Task: estimate the r2SCAN+rVV10 result for a tetragonal P4mm KNbO3(001) ferroelectric capacitor with V(001) electrodes under short-circuit boundary conditions (16 cation planes thick, ending in NbO2 below and KO above, bcc V strained to fit the film, abrupt single-domain model, polarized away from the top interface, reached by spontaneous reversal from the opposite polarity, at the interface that the polarization points away from) (remark: not checked against measurements; the electrode is strained by up to 5.8%).
Answer: areal density of contacts from the film's O to the electrode's V 6.3 per nm², shortest length of contacts from the film's O to the electrode's V 1.75 Å, mean length of contacts from the film's O to the electrode's V 1.75 Å, areal density of contacts from the film's K to the electrode's V 31.7 per nm², shortest length of contacts from the film's K to the electrode's V 2.75 Å and mean length of contacts from the film's K to the electrode's V 3.41 Å